First-principles data

According to r2SCAN+rVV10, PF3 adsorbate on a hydroxylated α-Al2O3(0001) surface with a bridging OH coverage of 15.3 per nm² (not dissociated, surface concentration 0.73E14 cm-2) has a net Bader charge on the adsorbate of -0.05 e and a vacuum level shift on adsorption of 0.36 eV.
At the r2SCAN+rVV10 level, a surface Si atom (bonded to 3 N and Cl; 1.8 Å below the surface's top heavy atom; one of 9 alike) of β-Si3N4(0001) with 6.0 Cl and 6.0 NH per nm² shows a shortest bond length Si-N of 1.69 Å, a longest bond length Si-N of 1.73 Å and a bond length Si-Cl of 2.07 Å.
At the ωB97M-V//ωB97X-D3(BJ) level, the gas-phase dissociation SiH2(NEt2)2⁺ → SiH(NEt2)2⁺ + H (remark: not checked against measurements) shows a dissociation energy at 0 K of 1.58 eV.
According to HSE06 ΔSCF on r2SCAN geometries, N_{O} in quartz-type germanium(IV) oxide (charge -1, atom: Ge with 1 N at 1.75 Å and 3 O at 1.79 to 1.80 Å, 1.8 Å from the defect) (remark: such values missed their lab check) has a core-level Ge 2p binding-energy shift (relative to the perfect crystal) of -1.75 eV.
At the transition-state theory on RPBE with PBEsol's prefactor level, a homoepitaxial Ru adatom at the A step of Ru(0001) (square microfacet, Ta in every third edge site) (remark: the same calculation in r2SCAN+rVV10 missed its lab check on barriers; the added element's arrangement is assumed) shows a rate per path of descending the step by a hop (25 °C) of 0.00033 s⁻¹, a rate per path of descending the step by a hop (100 °C) of 0.55 s⁻¹, a rate per path of descending the step by a hop (250 °C) of 2600 s⁻¹ and a rate per path of descending the step by a hop (400 °C) of 280000 s⁻¹.
At the rev-vdW-DF2//r2SCAN+rVV10 level, an inhibitor layer of thiophene (bound by thiophene → C4H4S*) on bare Mo(110) (1.54 nm² cell) (remark: r2SCAN+rVV10 missed its lab check on layers' densities and losses; a denser layer of further products may form) shows a saturation coverage (until sites run out or further molecules gain over 2.0 eV less than the first) of 2.6 molecules per nm².
At the BEEF-vdW on rescaled rev-vdW-DF2 geometries level, Mo in place of one Ni atom in the top plane of the Ni-terminated δ-Ni2Si(100) surface (axes b < a < c) (remark: the same calculation in rev-vdW-DF2 missed its lab check on pure metals; the clean slab may be magnetic) shows a substitution energy (Mo taken from solid Mo, Ni returned to ferromagnetic solid Ni) of 1.68 eV.
According to r2SCAN, As_{O} in bixbyite diindium trioxide (space group Ia-3) (charge +1, atom: As with 1 O at 1.88 Å and 3 In at 2.40 to 2.58 Å, part of the defect) has a Bader charge of As (ground state) of -0.15 e.